When an In atom (neighbours O at 2.15, 2.16, 2.16, 2.19 and 2.21 Å; nearest metal In at 3.25 Å; 4.23 Å from the defect) at an O vacancy holding one H (charge 0; as H on metal; the missing O was bonded to 2 In and 2 Zn; nearest metals Zn at 2.0 Å, In at 2.1 Å, In at 2.1 Å, Zn at 3.2 Å and Zn at 3.5 Å) in amorphous In-Ga-Zn oxide (In:Ga:Zn = 5:1:3) is calculated with LAK on r2SCAN geometries (remark: a learned potential made the glass; it may ionize in a larger cell; this form is never the stable one in HSE06), the l = 0 component of the spin population in the atom's PAW augmentation sphere is 0.001 electrons, the p-electron spin moment of the atom within its PAW sphere is 0.000 electrons and the d-orbital spin population in the atom's PAW sphere is 0.000 electrons. We ran DD-PBE0 on r2SCAN geometries on Ir_i in amorphous LaAlO₃ (charge state +1, averaged over cells) (remark: not checked against measurements; a learned potential made the glass; an electronic state is unsure; a saddle is unconfirmed) and found that its ΔE‡ for 10 Å migration from the lowest-energy site is 3.30 eV.